Compound  Symmetry  Case  Functional  Electron effective mass m* [m0]
Mg2Zn2SSe2Te  Fmm2  1 + 1 superlattice  PBE  0.15